1. hydroxylated hexagonal La2O3(0001), with 10.0 OH per nm², B atom (in B2H6; bonded to 3 H, and to O of the surface) of reacted B2H6 (rearranged), coverage 0.83 per nm²: r2SCAN ΔSCF on r2SCAN+rVV10 geometries (remark: not checked against measurements; one of several forms of this termination; the surface is metastable, as it has a lower form; other products may be lower) initial-state contribution to the B 1s core-level shift relative to B bonded to 4 H and B in gas-phase B2H6 -1.21 eV